Calculated properties

monoclinic HfO2 in P21/c, monoclinic, point defect N(O), charge +2, spin 1/2, on the O site with 3 Hf at a mean 2.08 Å, about C1 symmetry, nucleus: Hf with 6 O at 2.05 to 2.23 Å and 1 N at 2.24 Å, 2.24 Å from the atom with the most spin by PBEsol on HSE06 geometries (remark: the isotropic part lacks core polarization) => ¹⁷⁷Hf isotropic hyperfine parameter a_iso -13.3 MHz, axial hyperfine constant b of hafnium-177 with A∥ = a + 2b -0.67 MHz